Computed values

PET-MAD-S 1.6 (machine-learned potential) gives LuLi in Pm-3m a volume of 22.4 Å³ per atom.